DFT results

- α-Ge, indium diffusing interstitially, path: the lowest for long-range travel, charge +1: PBEsol migration energy barrier 1.17 eV
- HfN (Fm-3m), vacancy-mediated nickel diffusion, on the Hf sublattice, in a pair with one Hf vacancy: PBEsol on r2SCAN geometries (remark: not checked against measurements; activation energies built on it missed their lab check) migration energy for three-dimensional diffusion 2.92 eV, highest saddle-point energy for solute jumps, relative to the most stable solute–vacancy pair 2.92 eV
- Ru2Al3 (I4/mmm), paired Ru and Al vacancies: RPBE (remark: the same calculation in r2SCAN missed its lab check on diffusion in compounds; a lower path may exist; uses lower magnetic states in which it wasn't relaxed) migration energy Em (∥ c) 2.18 eV, activation enthalpy for diffusion parallel to c, ΔHf + ΔHm, at stoichiometry and 300 °C 5.39 eV
- diffusion of the Ti self-interstitial along the coincidence interface of C54 TiSi2(001) with Si-terminated 3C-SiC(111), 3:7 surface cell match, 10.7° rotation, SiC strained by 1.6% and 1%, a < b < c setting: r2SCAN (remark: this method missed its lab check; an idealized interface; may depend on the cell's width; the defect's lowest form includes an antisite, and might come apart; a path might leave an antisite behind; not relaxed in its magnetic state) migration barrier Em, [110] direction 2.34 eV, Em (in-plane, ⊥ [110]) 2.34 eV, minimum migration barrier over directions, relative to the bulk value 1.26 eV, migration barrier in the easiest direction minus the bulk's, plus the segregation energy -0.89 eV
- monoclinic Ga2O3, platinum diffusing interstitially, path: the lowest for long-range travel along one line, charge +2: r2SCAN (remark: not checked against measurements) migration energy barrier 1.17 eV
- TaC (Fm-3m), Au migration by the vacancy mechanism, on C's site, paired with a vacancy of C: PBEsol on r2SCAN geometries (remark: not checked against measurements; activation energies built on it missed their lab check) migration energy for three-dimensional diffusion 3.52 eV, highest saddle-point energy for solute jumps, relative to the most stable solute–vacancy pair 3.38 eV
- Al adatom on Al2La(331) (C15 phase, La-terminated), unreconstructed surface, lowest-energy termination: RPBE (remark: the same calculation in r2SCAN missed its lab check on pure metals' adatoms; a lower path may exist; this ideal face wouldn't be stable in equilibrium) Em⊥, migration barrier perpendicular to the [-110] direction 1.91 eV
- TiN (Fm-3m), Co migration by the vacancy mechanism, on Ti's site, paired with a vacancy of Ti: RPBE on r2SCAN geometries (remark: not checked against measurements; activation energies built on it missed their lab check) migration energy for three-dimensional diffusion 2.77 eV, highest saddle-point energy for solute jumps, relative to the most stable solute–vacancy pair 1.22 eV
- Pt2Al3 (P-3m1), Pt vacancy: PBEsol (remark: the same calculation in r2SCAN missed its lab check on diffusion in compounds) migration barrier in the basal plane 2.53 eV, sum of defect formation energy and basal-plane migration barrier, stoichiometric crystal at 300 °C 4.05 eV
- Al adatom on Al2Ca(111) (C15 phase, Ca-terminated), lowest-energy displacement pattern found for the top atoms in the termination's own unit cell: PBEsol (remark: the same calculation in r2SCAN missed its lab check on pure metals' adatoms; this form of the face wouldn't be stable in equilibrium) migration energy barrier 0.58 eV, activation energy Q for diffusion, formation plus migration, at exact stoichiometry and 300 °C 1.70 eV
- diffusion of the interstitial H along the (011) twin boundary in MnP-type NiSi: r2SCAN (remark: not checked against measurements) migration barrier Em, [100] direction 0.46 eV, migration barrier Em, [01-1] direction 0.46 eV, minimum migration barrier over directions, relative to the bulk value 0.19 eV, migration barrier in the easiest direction minus the bulk's, plus the segregation energy 0.07 eV
- 4H-SiC, vacancy-assisted diffusion of substitutional tin on silicon sites, path: the lowest for long-range travel within one plane, charge 0: HSE06 (remark: not checked against measurements) migration energy barrier 6.32 eV
- diffusion of the Si self-interstitial along the coincidence interface of tetragonal MoSi2(110) with Si-terminated 3C-SiC(111), 4:9 surface unit cells, twist angle 0.1°, in-plane strain in SiC of -2% and -2.3%: RPBE (remark: the same calculation in r2SCAN missed its lab check; an idealized interface) migration barrier Em, [-111] direction 0.82 eV, Em (in-plane, ⊥ [-111]) 0.82 eV, minimum migration barrier over directions, relative to the bulk value 0.44 eV, migration barrier in the easiest direction minus the bulk's, plus the segregation energy -2.58 eV
- the Ta vacancy on Si/Ta-terminated C40 TaSi2(11-20), ideal cut, lowest-energy termination: RPBE (remark: the same calculation in r2SCAN missed its lab check on pure metals' adatoms; a lower path may exist; a lower form of the defect may exist; this ideal face wouldn't be stable in equilibrium) hopping barrier along [001] 3.60 eV
- diffusion of the interstitial H along the Σ5 (310)[001] symmetric tilt grain boundary in CsCl-type RhAl: RPBE (remark: not checked against measurements) migration barrier Em, [001] direction 0.24 eV, migration barrier Em, [1-30] direction 1.10 eV, minimum migration barrier over directions, relative to the bulk value -0.09 eV, migration barrier in the easiest direction minus the bulk's, plus the segregation energy -1.39 eV
- the Al adatom on Al-terminated L12 Al3Zr(110), ideal cut, lowest-energy termination: PBEsol (remark: the same calculation in r2SCAN missed its lab check on pure metals' adatoms) hopping barrier along [001] 0.75 eV, Arrhenius activation energy for diffusion (formation + migration) in direction [001], stoichiometric material at 300 °C 1.22 eV, energy barrier for migration parallel to [001] from the lowest metastable minimum on the path 0.42 eV, Em⊥, migration barrier perpendicular to the [001] direction 0.36 eV, diffusion activation energy Q = E_f + Em across [001], stoichiometric crystal at 300 °C 0.84 eV
- wurtzite BeO (P6_3mc), arsenic diffusing interstitially, path: the lowest for long-range travel, charge -1: PBEsol (remark: not checked against measurements) migration energy barrier 0.95 eV
- TaN (P-6m2), tungsten diffusing interstitially: PBEsol on r2SCAN geometries (remark: not checked against measurements) in-plane migration barrier, (001) plane 2.01 eV, upper bound on the migration barrier for three-dimensional diffusion 2.78 eV, solution energy at the highest saddle point, relative to bulk W 16.21 eV
- Ti2N (P42/mnm), Cu migration by the vacancy mechanism, on Ti's site, paired with a vacancy of Ti: RPBE on r2SCAN geometries (remark: not checked against measurements; activation energies built on it missed their lab check) migration energy for three-dimensional diffusion 2.17 eV, highest saddle-point energy for solute jumps, relative to the most stable solute–vacancy pair 0.48 eV
- nickel vacancy on the Al/Ni-terminated (211) face of NiAl in the CsCl structure, ideal bulk termination: RPBE (remark: the same calculation in r2SCAN missed its lab check on pure metals' adatoms; a lower path may exist) Em⊥, migration barrier perpendicular to the [01-1] direction 2.03 eV, diffusion activation energy Q = E_f + Em across [01-1], stoichiometric crystal at 300 °C 2.33 eV
- CoSi (P2_13), Si_Co-V_Co pair: RPBE (remark: the same calculation in r2SCAN missed its lab check on diffusion in compounds) migration energy barrier 3.02 eV, sum of defect formation energy and migration barrier, stoichiometric crystal at 300 °C 7.77 eV
- NbN (P-6m2), ruthenium diffusing interstitially: RPBE on r2SCAN geometries (remark: not checked against measurements) in-plane migration barrier, (001) plane 1.51 eV, migration energy for three-dimensional diffusion 2.23 eV, solution energy at the highest saddle point, relative to bulk Ru 11.43 eV
- Al3Sc (Pm-3m), aluminum vacancy (V_{Al}) diffusion, self-diffusion: RPBE on r2SCAN geometries (remark: not checked against measurements; activation energies built on it missed their lab check) migration energy for three-dimensional diffusion 0.91 eV
- HfZrO4 (Pc), arsenic diffusing interstitially, an ordered alloy, path: the lowest for long-range travel along one line, charge -1: PBEsol (remark: not checked against measurements) migration energy barrier 0.65 eV